{"compound": "Sc2Te", "space_group": "I4/mmm", "system": "(001)-plane biaxial strain: +3%", "method": "HISS", "density of electronic states g(E) within roughly 0.2 eV on either side of the Fermi level [states/eV per atom]": 0.875, "strain energy [meV/atom]": 17.77, "average in-plane normal stress (+ tensile, − compressive) [GPa]": 3.846}
{"compound": "CaLa2SnO6", "space_group": "R3", "method": "r2SCAN meta-GGA", "conduction-band effective mass [m0]": 0.70}
{"compound": "TaVSn2", "space_group": "I4mm", "system": "at 3 gigapascals", "method": "HSE06 hybrid DFT", "calculated band gap Eg [eV]": 0.00}
{"compound": "ScRu2P2", "space_group": "I4/mmm", "method": "PBEsol+DMFT", "maximum dynamically screened moment of a d shell in the paramagnetic state [μB]": 0.000, "maximum instantaneous local moment of a d shell [μB]": 1.427, "QP mass enhancement": 1.064}